Simulation summary

1. gaseous NbCl5(NH3), name: amminepentachloroniobium: G0W0@ωB97X-D3(BJ)//ωB97X-D3(BJ) (remark: not checked against measurements) negative of the energy of occupied level 7 relative to vacuum, counted from the highest, degenerate levels grouped 13.5 eV, negative of the energy of occupied level 8 relative to vacuum, counted from the highest, degenerate levels grouped 14.0 eV, negative of the energy of occupied level 9 relative to vacuum, counted from the highest, degenerate levels grouped 14.0 eV, negative of the energy of occupied level 10 relative to vacuum, counted from the highest, degenerate levels grouped 14.9 eV, negative of the energy of occupied level 11 relative to vacuum, counted from the highest, degenerate levels grouped 18.7 eV, negative of the energy of occupied level 12 relative to vacuum, counted from the highest, degenerate levels grouped 24.5 eV
2. Fe diffusion in Cu (bulk): r2SCAN (remark: this method missed its lab check) migration energy of the Fe–vacancy pair on Cu sites 0.79 eV
3. wurtzite BeO doped with 41.7% Zn on the cation sites, cell relaxed to zero stress, single Be<sub>28</sub>Zn<sub>20</sub>O<sub>48</sub> SQS, lowest-energy polarization inversion path found with no imposed uniformity, 48 f.u.: PBEsol (remark: not checked against measurements) polarization reversal barrier 48.4 meV per formula unit
4. clean AlAs(001)-c(4×4)β, reaction HCl(g) → Cl* + H* (dissociative adsorption) at the two atoms of one dimer (bare As and bare As), central dimer of the block, 1.28 nm² supercell: r2SCAN+rVV10 (remark: this method missed its lab check on barriers) transition-state energy above the adsorbed reactants 0.89 eV, energy of the transition state with respect to the infinitely separated reactants 0.69 eV, reverse barrier height 0.18 eV, overall ΔE‡ (greatest rise from any state to any that follows it) 0.89 eV